[HISS] orthorhombic Rb5Au3O2 (100) (Pbam), 14.6 Å slab: calculated band gap Eg = 2.08 eV